Mg6GeTe8 in #44; r2SCAN+rVV10; bulk modulus B: 30 GPa
Ti3CN in #151; r2SCAN meta-GGA; bulk modulus B: 196 GPa
Mg2HfTi2CN4 in #166; r2SCAN meta-GGA; bulk modulus B: 215 GPa
Na4CuSc2In3ZrS12 in #11; r2SCAN+rVV10; bulk modulus B: 57 GPa
In8W7Se14S8 in #174; r2SCAN meta-GGA; bulk modulus B: 25 GPa
Ba3PaTa5O18 in P321; r2SCAN meta-GGA; bulk modulus B: 91 GPa
Ba3Ca5Te8 in R-3m; r2SCAN+rVV10; bulk modulus B: 38 GPa
Ti3TaO2 in Cmcm; r2SCAN meta-GGA; bulk modulus B: 193 GPa
Nb5Tl2Te2 in P4/mmm; r2SCAN+rVV10; bulk modulus B: 57 GPa
Ta2Nb3V2B4C4 in Immm; r2SCAN meta-GGA; bulk modulus B: 309 GPa
Zr4GaSi7 in #44; r2SCAN meta-GGA; bulk modulus B: 129 GPa
Mg2TlSn2As5 in #21; r2SCAN+rVV10; bulk modulus B: 54 GPa